Task: estimate the HSE06-D3(BJ)//r2SCAN+rVV10 result for the reaction [C6H5O3P]H* + HfCl4 → [C6H5O3P]HfCl3* + HCl at a full inhibitor layer of phenylphosphonic acid (bound by PhPO3H2 + OH* → PC6H5O3* + H* + H2O; 3.3 per nm²), less one molecule per cell, on amorphous HfO2 surface with an OH density of 6.7 nm⁻² (1.19 nm² of surface per supercell) (remark: not checked against measurements; one patch of a glass that a learned potential made).
Answer: transition-state energy (relative to the separated reactants) -0.98 eV, activation barrier (from the adsorbed state) 0.68 eV, reaction energy (from the separated reactants to the adsorbed products) -1.26 eV and reaction energy (from the separated reactants to the separated products) -0.96 eV

Q: What does r2SCAN+rVV10 give for the reaction MoO2Cl2 → MoO2Cl* + Cl* at a full inhibitor layer of butanethiol (bound by BuSH → C4H9S* + ½ H2; 6.1 per nm²) on bare W(110) (1.48 nm² cell) (remark: not checked against measurements; the inhibitors move aside, over an unknown barrier; the top may be a constrained point on the way into the layer)?
A: The transition-state energy (relative to the separated reactants) is 1.58 eV.

Task: estimate the r2SCAN+rVV10 result for the reaction MoO2Cl2 → MoO2Cl* + Cl* at a full inhibitor layer of pyridine (bound by pyridine → C5H4N* + ½ H2; 5.2 per nm²) on distorted bare cubic TaN(100) surface (1.54 nm² of surface per supercell) (remark: not checked against measurements; the ideal slab's distortion is peculiar to this cell; the reference layer relaxed to a lower form).
Answer: transition-state energy (relative to the separated reactants) 1.47 eV, shift of the transition-state energy by the inhibitor (inhibited less uninhibited surface, each at its best site) 7.39 eV and reaction energy (from the separated reactants to the adsorbed products) 0.20 eV

Task: estimate the r2SCAN+rVV10 result for the reaction CoCp2 → C10H9Co* + H* (by C-H scission; CoCp2 = bis(cyclopentadienyl)cobalt) at a full inhibitor layer of butanethiol (bound by BuSH → C4H9S* + ½ H2; 6.1 per nm²), less one molecule per cell, on clean cobalt (0001) surface (1.47 nm² of surface per supercell) (remark: not checked against measurements; a higher saddle may lie on the way; an unconfirmed saddle).
Answer: transition-state energy (relative to the separated reactants) 0.81 eV, activation barrier (from the adsorbed state) 1.34 eV and shift of the transition-state energy by the inhibitor (inhibited less uninhibited surface, each at its best site) 1.81 eV

Task: estimate the optB88-vdW//r2SCAN+rVV10 result for the reaction Cu-[C4H11Si]* + HfCl4 → Cu-HfCl3* + [C4H11Si]Cl at a full inhibitor layer of butylsilane (bound by SiH3(nBu) → SiC4H11* + ½ H2; 6.1 per nm²) on clean copper (111) surface (1.48 nm² of surface per supercell) (remark: not checked against measurements; a surface atom is drawn up, over an unknown barrier; from a constrained structure, not a true saddle).
Answer: transition-state energy (relative to the separated reactants) 6.44 eV and activation barrier (from the adsorbed state) 6.89 eV

Q: What does rev-vdW-DF2//r2SCAN+rVV10 give for the reaction [C2H5S]* + Hf(NMe2)4 → NMe2* + [C2H5S]Hf(NMe2)3 (Hf(NMe2)4 = tetrakis(dimethylamido)hafnium) at a full inhibitor layer of diethyl disulfide (bound by Et2S2 → 2 C2H5S*; 2.5 per nm²), less one molecule per cell, on clean ruthenium (0001) surface (1.57 nm² of surface per supercell) (remark: not checked against measurements; an unconfirmed saddle)?
A: The transition-state energy (relative to the separated reactants) is 0.03 eV and the activation barrier (from the adsorbed state) is 0.89 eV.

Q: What does optB88-vdW//r2SCAN+rVV10 give for the reaction Hf(NMe2)4 → C8H23HfN4* + H* (by C-H scission; Hf(NMe2)4 = tetrakis(dimethylamido)hafnium) at a full inhibitor layer of butanethiol (bound by BuSH + OH* → C4H9S* + H2O; 3.8 per nm²), less one molecule per cell, on model ruthenium native oxide, disordered RuO2 on Ru(0001), OH density 3.8 per nm² (1.57 nm² of surface per supercell) (remark: not checked against measurements; an unconfirmed saddle; its electronic state is in doubt; one patch of a glass that a learned potential made; the reference layer relaxed to a lower form)?
A: The transition-state energy (relative to the separated reactants) is 0.09 eV and the shift of the transition-state energy by the inhibitor (inhibited less uninhibited surface, each at its best site) is 2.01 eV.

Q: What does HSE06-D3(BJ)//r2SCAN+rVV10 give for the reaction Ru(tmm)(CO)3 → Ru(tmm)(CO)2* + CO (Ru(tmm)(CO)3 = tricarbonyl(trimethylenemethane)ruthenium) at a full inhibitor layer of (dimethylamino)trimethylsilane (bound by SiMe3(NMe2) + H* → SiC3H9* + C2H7N; 2.5 per nm²) on α-cristobalite SiO2(101) with 4.9 single silanols per nm² (1.63 nm² cell) (remark: not checked against measurements)?
A: The transition-state energy (relative to the separated reactants) is 2.19 eV, the activation barrier (from the adsorbed state) is 2.70 eV, the shift of the transition-state energy by the inhibitor (inhibited less uninhibited surface, each at its best site) is 1.11 eV, the reaction energy (from the separated reactants to the adsorbed products) is 1.72 eV and the reaction energy (from the separated reactants to the separated products) is 1.78 eV.

Q: What does HSE06-D3(BJ)//r2SCAN+rVV10 give for the reaction MoCl5 → MoCl5* (in which the surface's Si-Si bond parts) on Si(100)-(2×1), with one NH2 and one H on each dimer, and every NH2 on the same side of the row (1.18 nm² cell) (remark: r2SCAN+rVV10 missed its lab check on barriers; its electronic state is in doubt)?
A: The transition-state energy (relative to the separated reactants) is -0.96 eV.

Q: What does r2SCAN+rVV10 give for the reaction [C5H4N]H* + Ru(EtCp)2 → [C5H4N]Ru(EtCp)* + EtCpH (Ru(EtCp)2 = bis(ethylcyclopentadienyl)ruthenium) at a full inhibitor layer of pyridine (bound by pyridine → C5H4N* + H*; 2.0 per nm²), less one molecule per cell, on amorphous MoO3, OH coverage 4.1 nm⁻² (native MoOx model) (1.46 nm² of surface per supercell) (remark: not checked against measurements; a structure isn't fully relaxed; from a constrained structure, not a true saddle; one patch of a glass that a learned potential made)?
A: The transition-state energy (relative to the separated reactants) is 2.16 eV and the activation barrier (from the adsorbed state) is 3.14 eV.

Q: What does optB88-vdW//r2SCAN+rVV10 give for the reaction [C6H6N]* + Si2Cl6 → Cl* + [C6H6N]Si(SiCl3)Cl2 at a full inhibitor layer of aniline (bound by aniline → C6H6N* + ½ H2; 4.5 per nm²) on clean TiN (100) facet (1.78 nm² of surface per supercell) (remark: not checked against measurements; a higher saddle may lie on the way)?
A: The transition-state energy (relative to the separated reactants) is 2.09 eV.

Task: estimate the rev-vdW-DF2//r2SCAN+rVV10 result for the reaction MoCl5 → MoCl4* + Cl* at a full inhibitor layer of butanethiol (bound by BuSH → C4H9S* + ½ H2; 5.4 per nm²) on clean platinum (111) surface (1.67 nm² of surface per supercell) (remark: not checked against measurements; an unconfirmed saddle; includes a rearrangement of the surface; the inhibitors move aside, over an unknown barrier).
Answer: transition-state energy (relative to the separated reactants) 1.40 eV and shift of the transition-state energy by the inhibitor (inhibited less uninhibited surface, each at its best site) 3.76 eV

Q: What does rev-vdW-DF2//r2SCAN+rVV10 give for the reaction O-H* + WCl5 → O-WCl4* + HCl at a full inhibitor layer of bis(dimethylamino)dimethylsilane (bound by SiMe2(NMe2)2 + H* → SiC4H12N* + C2H7N; 1.8 per nm²) on amorphous Al2O3 with 7.2 OH per nm² (1.11 nm² cell) (remark: not checked against measurements; one patch of a glass that a learned potential made; the slab has a lower form; the top may be a constrained point on the way into the layer)?
A: The transition-state energy (relative to the separated reactants) is -0.22 eV and the shift of the transition-state energy by the inhibitor (inhibited less uninhibited surface, each at its best site) is 0.99 eV.

Q: What does optB88-vdW//r2SCAN+rVV10 give for the reaction [C4H9S]* + Si(NCO)4 → NCO* + [C4H9S]Si(NCO)3 at a full inhibitor layer of butanethiol (bound by BuSH → C4H9S* + ½ H2; 5.9 per nm²) on clean molybdenum (110) surface (1.54 nm² of surface per supercell) (remark: not checked against measurements; the top may be a constrained point on the way into the layer)?
A: The transition-state energy (relative to the separated reactants) is 2.24 eV.

Q: What does r2SCAN+rVV10 give for the reaction MoOF3* + H2 → MoHF3(OH)* on m-ZrO2(-111), hydroxylated with 4.5 μ2-OH per nm², bearing the product of O-H* + MoOF4 → O-MoOF3* + HF (1.33 nm² of surface per supercell) (remark: not checked against measurements)?
A: The transition-state energy (relative to the separated reactants) is 1.28 eV and the reaction energy (from the separated reactants to the adsorbed products) is 0.11 eV.

Q: What does rev-vdW-DF2//r2SCAN+rVV10 give for the reaction [C4H9S]* + Hf(NMe2)4 → NMe2* + [C4H9S]Hf(NMe2)3 (Hf(NMe2)4 = tetrakis(dimethylamido)hafnium) at a full inhibitor layer of butanethiol (bound by BuSH → C4H9S* + H*; 4.4 per nm²), less one molecule per cell, on pristine NiSi(010) in the Pnma setting, where b is the smallest lattice parameter (1.13 nm² of surface per supercell) (remark: not checked against measurements; from a constrained structure, not a true saddle; the reference layer relaxed to a lower form; the slab has a lower form)?
A: The transition-state energy (relative to the separated reactants) is 1.69 eV.